Simulation summary

Compound	Symmetry	Functional	Remark	E$_{f}$ [eV per atom]	measured
Ta$_{5}$Sn$_{2}$C$_{3}$	R$\bar{3}$m, no. 166	PET-OMat-S (machine-learned potential)	-	-0.44	-
Re3P	I-4	SevenNet-l3i5 (machine-learned potential)	-	-0.14	-
V$_{3}$C	Pmmn, no. 59	optB88-vdW	doubtful: it includes the strain energy of another functional's geometry	-0.34	-
Mg$_{2}$SnS$_{4}$	Cmc2$_{1}$, no. 36	MACE-MPA-0 (machine-learned potential)	-	-0.92	-
Li2ZnGeS4	Pmn2_1	LDA	doubtful: it includes the strain energy of another functional's geometry	-0.97	-
Mg3SnSeTe3	R3m	MACE-MPA-0 (machine-learned potential)	-	-0.74	-
Re$_{3}$Si	Fm$\bar{3}$m, no. 225	PBEsol	-	0.11	Re3Si (phase not stated): formation enthalpy -12.6 kcal/mol (298 K)
Cr$_{3}$Ge	P6$_{3}$/mmc, no. 194	HSE06	-	0.79	-
NiRhPdGa	F-43m	revTPSS	doubtful: it includes the strain energy of another functional's geometry	-0.40	-
Si$_{2}$ZrGeO$_{8}$	I$\bar{4}$2m, no. 121	revTPSS	doubtful: it includes the strain energy of another functional's geometry	-2.30	-
Ba$_{4}$Rh$_{2}$Au$_{2}$CN	I4/mmm, no. 139	PBEsol	-	-0.45	-
NbGaF$_{3}$	Pm$\bar{3}$m, no. 221	HSE06	doubtful: it includes the strain energy of another functional's geometry	-1.54	-
Nb3WCo8Al4	Pm-3m	MACE-MPA-0 (machine-learned potential)	-	-0.35	-
MgCd$_{7}$S$_{4}$Se$_{4}$	P3m1, no. 156	PBEsol	-	-0.68	-
HfTaSi4C6	Cm	LDA	doubtful: it includes the strain energy of another functional's geometry	0.01	-
Ca2MgAg4In3	P-4m2	PET-MAD-S 1.6 (machine-learned potential)	-	-0.29	-